## CdMg3STe3 in Pmm2
MACE-MPA-0 (machine-learned potential) results
Hill shear modulus: 14.34 GPa
Young's modulus E in the Hill approximation: 38.28 GPa
ν_VRH: 0.335
aggregate compressional wave velocity VP: 3.854 km s⁻¹
transverse wave speed cT in a polycrystalline solid: 1.920 km s⁻¹
Debye temperature derived from elastic moduli: 202.0 K

## HfGeZrTiO8 in P2
PBEsol+U results
Hill shear modulus: 52.10 GPa
Young's modulus E in the Hill approximation: 142.9 GPa
highest Gamma-point phonon wavenumber of the calculated cell: 807.4 cm-1
energy of mixing ΔE_mix (reference states: Hf2ZrTiO8 and Ge2ZrTiO8, both in space group C222): 9.146 meV per atom
ν_VRH: 0.371
aggregate compressional wave velocity VP: 6.668 km s⁻¹

## Zn3HgTe4 in P-43m
MACE-MPA-0 (machine-learned potential) results
Hill shear modulus: 17.67 GPa
Young's modulus E in the Hill approximation: 46.42 GPa
energy of mixing ΔE_mix (reference states: HgTe and ZnTe, both in space group F-43m): 13.73 meV per atom
ν_VRH: 0.314
aggregate compressional wave velocity VP: 3.301 km s⁻¹
transverse wave speed cT in a polycrystalline solid: 1.720 km s⁻¹

## Zn2SnGeN4 in Pc
MACE-MPA-0+D3(BJ) (machine-learned potential) results
Hill shear modulus: 72.77 GPa
Young's modulus E in the Hill approximation: 189.2 GPa